Calculated properties

Si vacancy near the interface of SiO2 on 4H-SiC(11-20), site coordinated to 4 C in the 4H-SiC layer, at a distance of 5.3 Å from interface 2 by TASK (remark: one site in one model; shallow levels aren't counted; the defect moves or rebonds away from this site) -> stable charge state at the VBM of 4H-SiC 2 e, q at E_F = E_CBM (4H-SiC) -3 e
amorphous HfO2 surface bearing 6.7 OH groups per nm², reaction [C2H5S]* + HfCl4 → Cl* + [C2H5S]HfCl3 at a full inhibitor layer of ethanethiol (bound by EtSH + OH* → C2H5S* + H2O; 3.3 per nm²), less one molecule per cell,, 1.19 nm² supercell by rev-vdW-DF2//r2SCAN+rVV10 (remark: not checked against measurements; in the adsorbed product the ligand only bridges to the surface; one patch of a glass that a learned potential made) -> reaction energy from the separated reactants to the adsorbed products -1.27 eV
surface step AlH(CH3)2F* + IrF5* → Al(CH3)2F* + IrHF5* on the Al/Ir-terminated (110) face of IrAl by optB88-vdW//rev-vdW-DF2 (remark: this method puts whole depositions too far uphill; a bond is so stretched that an adsorbate may be little more than its pieces) -> reaction energy at infinite separation of the adsorbed species 0.85 eV
a 6-atom Sn cluster on bare TiN(100), lowest form found, unreacted with the surface by RPBE (remark: the same calculation in r2SCAN+rVV10 missed its lab check; a larger cell may hold a lower, longer shape; the program warned about an electronic state) -> E_(N−1) + E_1 − E_N (adsorbed clusters and isolated adatom) 0.26 eV
gaseous C(OH), name: hydroxocarbon by ωB97X-D3(BJ) -> harm. freq. (mode 1/3, ascending) 1145 cm-1, harm. freq. (mode 2/3, ascending) 1423 cm-1, harm. freq. (mode 3/3, ascending) 3479 cm-1
bare Mo(110), reaction SiMe3* → SiMe2* + Me* (further dissociation; following SiMe3(NMe2) → SiMe3* + NMe2*; the grafted Si is bonded to three Mo of the surface), 1.12 nm² cell by rev-vdW-DF2//r2SCAN+rVV10 (remark: not checked against measurements) -> reaction energy (ΔE_rxn) 0.08 eV, E_rxn to the product, at the best site located -0.27 eV
InGaZnO4 in a low-density amorphous state at 5.24 g/cm³, O atom (bonded to 2 In and 1 Zn at 2.00 to 2.05 Å), non-defective cell, melt-quench realization 2 by LAK on r2SCAN geometries (remark: such values missed their lab check; a learned potential made the glass) -> ¹⁷O quadrupole coupling C_Q (eQV_zz/h) 4.35 MHz
amorphous SiO2 bearing 4.1 OH groups per square nanometer, C atom (in a molecule with no bond to the surface; bonded to H, O and 2 C) of intact adsorbed iPrOH, surface concentration Γ = 0.69 nm⁻² by PBEsol ΔSCF on r2SCAN+rVV10 geometries (remark: not checked against measurements; one small patch, and a learned potential made the glass; the surface is metastable, as it has a lower form) -> core-level C 1s binding-energy shift (relative to C bonded to H, O and 2 C in gaseous iPrOH) -0.26 eV